CrHf2CN2 [I4mm, no. 107]
functional: PBEsol
unit-cell edge length a: 3.155 Å
c lattice constant: 13.15 Å
ρ: 11.39 g/cc
average nearest-neighbor distance: 2.112 Å
mean separation ⟨d⟩ between chromium and its 6 closest neighbors: 2.197 Å